Simulation summary

orthorhombic ZrTaNb [Imma] by r2SCAN -> unscreened plasma energy of free electrons 3.93 eV, least unscreened plasma energy over polarisations 3.42 eV, lowest plasmon 18.65 eV, sunlight absorbed by an opaque piece 36 %, daylight through a 10 nm film 13 %, width of hyperbolic range 0.00 eV